Simulation summary

Formula & Space group & System & Functional & Remark & Result \\
\hline
BaRh$_{2}$F$_{12}$ & P$\bar{1}$, triclinic & neutral vacancy on the fluorine sublattice ($\mathrm{V_{F}}$) (site 1 of 6), 30 atoms per supercell & PBE0-1/3 & - & theoretical E$_{gap}$ (HOMO-LUMO) 3.106 eV; net μ$_{spin}$ per cell 7 μ_B; maximum spin magnetic moment on a single atom 1.209 μ_B \\
Ga$_{3}$AlSb$_{4}$ & C222$_{1}$, orthorhombic & - & LDA & - & theoretical E$_{gap}$ (HOMO-LUMO) 0.188 eV \\
GeC (germanium carbide) & P2/m, monoclinic & neutral vacancy on the carbon sublattice ($\mathrm{V_{C}}$) (site 2 of 2), 32 atoms per supercell & PBEsol+D3(BJ) & doubtful: the moment doesn't fit the electron count, so bands are partly filled on this k-mesh & theoretical E$_{gap}$ (HOMO-LUMO) 0.000 eV \\
In5Ga2As7 & Cm & Ge substituting for Ga (site 1 of 2), 1 in 6 & HSE06 & - & theoretical E$_{gap}$ (HOMO-LUMO) 0.000 eV \\
trirutile Ta$_{2}$VO$_{6}$ & - & lutetium-on-tantalum substitution ($\mathrm{Lu_{Ta}}$), substituted fraction x = 1/8 & HSE06 & not the ground state & theoretical E$_{gap}$ (HOMO-LUMO) 0.195 eV; net μ$_{spin}$ per cell 10 μ_B; maximum spin magnetic moment on a single atom 2.199 μ_B \\
In$_{4}$GaAlSb$_{6}$ & P3m1, trigonal & - & PBEsol & - & theoretical E$_{gap}$ (HOMO-LUMO) 0.000 eV \\
In$_{6}$GaPAs$_{6}$ & P1, triclinic & neutral vacancy on the indium sublattice ($\mathrm{V_{In}}$) (site 4 of 6), 42 atoms per supercell & HSE06 & doubtful: a hybrid seldom loses a moment, so this one has probably kept a false state from its start & theoretical E$_{gap}$ (HOMO-LUMO) 0.000 eV; net μ$_{spin}$ per cell 0.000 μ_B; maximum spin magnetic moment on a single atom 0.507 μ_B \\
chalcopyrite silver aluminum selenide & - & rhodium-on-aluminum substitution ($\mathrm{Rh_{Al}}$), substituted fraction x = 1/8 & HSE06 & - & theoretical E$_{gap}$ (HOMO-LUMO) 0.000 eV; net μ$_{spin}$ per cell 2 μ_B; maximum spin magnetic moment on a single atom 1.345 μ_B \\
SrRuTeO$_{6}$ & P312, trigonal & nitrogen-on-oxygen substitution ($\mathrm{N_{O}}$), substituted fraction x = 1/18 & PBEsol & - & theoretical E$_{gap}$ (HOMO-LUMO) 0.000 eV \\
TlSe-type InGaTe$_{2}$ & - & cadmium-on-gallium substitution ($\mathrm{Cd_{Ga}}$), substituted fraction x = 1/8 & PBEsol & - & theoretical E$_{gap}$ (HOMO-LUMO) 0.000 eV \\
In$_{2}$Ga$_{2}$Se$_{3}$Te & P3m1, trigonal & neutral gallium antisite on the indium site ($\mathrm{Ga_{In}}$) (site 1 of 4), 48 atoms per supercell & LDA & - & theoretical E$_{gap}$ (HOMO-LUMO) 0.182 eV \\
In$_{3}$Ga$_{2}$N$_{5}$ & Cm, monoclinic & neutral vacancy on the indium sublattice ($\mathrm{V_{In}}$) (site 3 of 3), 30 atoms per supercell & LDA & doubtful: the moment doesn't fit the electron count, so bands are partly filled on this k-mesh & theoretical E$_{gap}$ (HOMO-LUMO) 0.000 eV \\
Fr$_{6}$Ga$_{8}$Sn & Cm, monoclinic & near configuration & HSE06 & - & theoretical E$_{gap}$ (HOMO-LUMO) 0.000 eV \\
Mg5ZnO6 & P-3m1 & neutral Mg vacancy (site 2 of 3), 48-atom cell & revPBE0 & - & theoretical E$_{gap}$ (HOMO-LUMO) 0.000 eV; net μ$_{spin}$ per cell 2 μ_B; maximum spin magnetic moment on a single atom 0.295 μ_B \\
In$_{3}$Al$_{4}$As$_{4}$Sb$_{3}$ & P1, triclinic & neutral antimony antisite on the indium site ($\mathrm{Sb_{In}}$) (next to 4 Sb), 42 atoms per supercell & AM05 & doubtful & theoretical E$_{gap}$ (HOMO-LUMO) 0.000 eV \\
CdHg4Te5 & Cm & Ga substituting for Hg (site 2 of 2), 1 in 12 & HSE06 & - & theoretical E$_{gap}$ (HOMO-LUMO) 0.000 eV \\